First-principles data

1. HfTiMoCu (space group P4mm, #99): DFT-PBEsol electronic density of states near the Fermi level (within about 0.2 eV) 0.895 states/eV per atom, mean magnitude of the group velocity on the Fermi surface 3.490 10⁵ m/s, G<sub>VRH</sub> 53.32 GPa, Young's modulus (Voigt–Reuss–Hill average) 143.2 GPa, elastic constant C<sub>11</sub> 241.7 GPa, elastic constant C<sub>12</sub> 128.2 GPa
2. NiAs-type niobium(II) sulfide, +1% uniaxial deformation along [1-100]: DFT-r2SCAN electronic density of states near the Fermi level (within about 0.2 eV) 0.647 states/eV per atom, mean magnitude of the group velocity on the Fermi surface 5.363 10⁵ m/s, strain energy 0.653 meV/atom, stress along the uniaxial loading direction (positive for tension) 1.671 GPa